elementary step CH2CH* → C2H2* + H* at the Ni/Si-terminated (111) surface of NiSi; rev-vdW-DF2 (remark: not checked against measurements); reaction energy (each species adsorbed separately): 0.23 eV
surface reaction CH2CHCCH* → CH2CHCC* + H* on the Si-terminated PtSi(011) surface (axes b < a < c); harmonic transition-state theory on r²SCAN+rVV10//rev-vdW-DF2 (remark: the same calculation in rev-vdW-DF2 missed its lab check on barriers); log10 of the forward rate constant in s⁻¹ (200 °C): -7.6; log10 of the forward rate constant in s⁻¹ (300 °C): -4.0; log10 of the forward rate constant in s⁻¹ (400 °C): -1.4; log10 of the reaction probability per collision from the gas (300 °C): 0.0